First-principles data

| compound | space group | functional | density [g/cm³] | average nearest-neighbor distance [angstrom] | length of lattice vector a [angstrom] | lattice constant c [angstrom] | average Sn-site bond length (4 nearest neighbors) [angstrom] |
|---|---|---|---|---|---|---|---|
| Mg$_{2}$SnZn$_{2}$O$_{5}$ | R3m, rhombohedral | DFT (PBE) | 4.671 | 2.028 | 3.300 | 42.77 | 2.341 |